Compound	Symmetry	Method	Electrical resistivity at 300 K [μΩ-cm]
La3AlCl3	Pm-3m	GGA-PBEsol	25.2
YHg	Pm-3m	r²SCAN	31.9